We ran r²SCAN on CaGa4Mg in Immm and found that its states at the Fermi level per eV per atom of its element (Ca 3d) is 0.33, its states at the Fermi level per eV per atom of its element (Ga 4s) is 0.053 and its states at the Fermi level per eV per atom of its element (Ga 4p) is 0.23.
We ran r²SCAN on La2Pd4GaSb3 in P-4m2 and found that its states at the Fermi level per eV per atom of its element (La 5d) is 0.53, its states at the Fermi level per eV per atom of its element (La 4f) is 0.11, its states at the Fermi level per eV per atom of its element (Pd 4d) is 0.24, its states at the Fermi level per eV per atom of its element (Ga 4s) is 0.13, its states at the Fermi level per eV per atom of its element (Ga 4p) is 0.34 and its states at the Fermi level per eV per atom of its element (Sb 5s) is 0.039.
We ran r²SCAN on AlB2Mn5Zr2 in P4/mbm and found that its states at the Fermi level per eV per atom of its element (Zr 4d) is 0.50, its states at the Fermi level per eV per atom of its element (Mn 3d) is 0.69, its states at the Fermi level per eV per atom of its element (Al 3p) is 0.087 and its states at the Fermi level per eV per atom of its element (B 2p) is 0.088.
We ran r²SCAN+rVV10 on PuSe3Th2 in P-3m1 and found that its states at the Fermi level per eV per atom of its element (Th 6d) is 0.53, its states at the Fermi level per eV per atom of its element (Th 5f) is 0.43, its states at the Fermi level per eV per atom of its element (Pu 6d) is 0.43, its states at the Fermi level per eV per atom of its element (Pu 5f) is 1.53 and its states at the Fermi level per eV per atom of its element (Se 4p) is 0.050.
When BaIn4Pd2Pt in R-3m is calculated with r²SCAN, the states at the Fermi level per eV per atom of its element (Ba 5d) is 0.41, the states at the Fermi level per eV per atom of its element (Pd 4d) is 0.21, the states at the Fermi level per eV per atom of its element (Pt 5d) is 0.23, the states at the Fermi level per eV per atom of its element (In 5s) is 0.061 and the states at the Fermi level per eV per atom of its element (In 5p) is 0.32.
We ran r²SCAN on Ca3Ge2Pd2 in Pbcm and found that its states at the Fermi level per eV per atom of its element (Ca 3d) is 0.21, its states at the Fermi level per eV per atom of its element (Pd 4d) is 0.21, its states at the Fermi level per eV per atom of its element (Ge 4s) is 0.024 and its states at the Fermi level per eV per atom of its element (Ge 4p) is 0.47.
When Mg24Tb5 in I-43m is calculated with r²SCAN, the states at the Fermi level per eV per atom of its element (Tb 5d) is 1.68.
We ran r²SCAN+rVV10 on C12H2AgCl2N4 in P2/c and found that its states at the Fermi level per eV per atom of its element (Ag 4d) is 0.10, its states at the Fermi level per eV per atom of its element (C 2p) is 0.096, its states at the Fermi level per eV per atom of its element (N 2p) is 0.15, its states at the Fermi level per eV per atom of its element (H 1s) is 0.00 and its states at the Fermi level per eV per atom of its element (Cl 3p) is 0.023.
When AgCu3Pd2 in P4/mmm is calculated with r²SCAN, the states at the Fermi level per eV per atom of its element (Pd 4d) is 0.17, the states at the Fermi level per eV per atom of its element (Cu 3d) is 0.10 and the states at the Fermi level per eV per atom of its element (Ag 4d) is 0.030.
When Au5GaZn4 in P4/mmm is calculated with r²SCAN, the states at the Fermi level per eV per atom of its element (Au 5d) is 0.055, the states at the Fermi level per eV per atom of its element (Zn 3d) is 0.004, the states at the Fermi level per eV per atom of its element (Ga 4s) is 0.17 and the states at the Fermi level per eV per atom of its element (Ga 4p) is 0.26.
When Ge3RuY3 in C2/m is calculated with r²SCAN, the states at the Fermi level per eV per atom of its element (Y 4d) is 0.56, the states at the Fermi level per eV per atom of its element (Ru 4d) is 0.51, the states at the Fermi level per eV per atom of its element (Ge 4s) is 0.014 and the states at the Fermi level per eV per atom of its element (Ge 4p) is 0.18.
We ran r²SCAN on AgAs4Ba2Cu3 in P-4m2 and found that its states at the Fermi level per eV per atom of its element (Ba 5d) is 0.19, its states at the Fermi level per eV per atom of its element (Cu 3d) is 0.25, its states at the Fermi level per eV per atom of its element (Ag 4d) is 0.15, its states at the Fermi level per eV per atom of its element (As 4s) is 0.025 and its states at the Fermi level per eV per atom of its element (As 4p) is 0.62.